{"formula": "Li2SnTeO6 (100) surface", "sg": "Pnn2", "xc": "G0W0@r2SCAN, with the vacuum from r2SCAN", "electron affinity from one-shot GW [eV]": 4.70, "IP (G0W0, most stable surface) [eV]": 9.75}
{"formula": "Rb2SiS3 (11-1) surface", "sg": "C2/m", "xc": "G0W0@r2SCAN, with the vacuum from r2SCAN", "remark": "about 0.8 eV more on a face of like energy", "electron affinity from one-shot GW [eV]": 0.81, "IP (G0W0, most stable surface) [eV]": 5.96}
{"formula": "Ba2ZnSi2O7", "sg": "C2/c", "case": "(110) surface", "xc": "band alignment in G0W0 (on r2SCAN's bands)", "remark": "about 2.8 eV less on a face of like energy", "electron affinity from one-shot GW [eV]": 1.47, "G0W0 hole injection barrier from CdTe at the lowest-energy surface [eV]": 2.29, "minimum carrier injection barrier from CdTe in G0W0 [eV]": 2.29}
{"formula": "Sr6CdSn(BO3)6 (11-20) surface", "sg": "R-3", "xc": "G0W0@r2SCAN, with the vacuum from r2SCAN", "remark": "about 2.3 eV more on a face of like energy", "electron affinity from one-shot GW [eV]": -0.49, "IP (G0W0, most stable surface) [eV]": 6.12}
{"formula": "Sc6TeO12 (0001) surface", "sg": "R-3", "xc": "G0W0@r2SCAN, with the vacuum from r2SCAN", "electron affinity from one-shot GW [eV]": 2.41, "IP (G0W0, most stable surface) [eV]": 8.40}
{"formula": "Sr3WO6", "sg": "P21/c", "case": "(001) surface", "xc": "G0W0@r2SCAN, with the vacuum from r2SCAN", "remark": "from the mean of two faces 0.9 eV apart; about 1.1 eV more on a face of like energy", "electron affinity from one-shot GW [eV]": 1.17, "IP (G0W0, most stable surface) [eV]": 6.32}
{"formula": "NdB3O6 (10-1) surface", "sg": "C2/c", "xc": "G0W0@r2SCAN, with the vacuum from r2SCAN", "remark": "4f levels left out", "electron affinity from one-shot GW [eV]": -0.08, "IP (G0W0, most stable surface) [eV]": 8.74}
{"formula": "K2TeO3", "sg": "P-3", "case": "(0001) surface", "xc": "G0W0@r2SCAN, with the vacuum from r2SCAN", "electron affinity from one-shot GW [eV]": -0.46, "IP (G0W0, most stable surface) [eV]": 5.75}